DFT results

| formula | space group | system | theory | result |
|---|---|---|---|---|
| InB2NAsP | Pm, no. 6 | - | SevenNet-0 (machine-learned potential) | softest optical mode frequency at q = 0 (negative if unstable) 67.65 cm⁻¹ |
| TiS2 | - | sheet | DFT (LDA) | work function Φ 5.9 eV |
| Tl2VSCl5 | I4mm, no. 107 | at the lattice parameters of Tl2TaSCl5 | DFT-r2SCAN | me* 1.98 mₑ |
| Ge2PbS3 | P-3m1, no. 164 | - | PET-OMAD-S (machine-learned potential) | Hill shear modulus 35.30 GPa; VRH Young's modulus 89.48 GPa; elastic tensor component C11 106.3 GPa; elastic tensor component C12 29.53 GPa; elastic tensor component C13 52.43 GPa; elastic tensor component C33 96.82 GPa |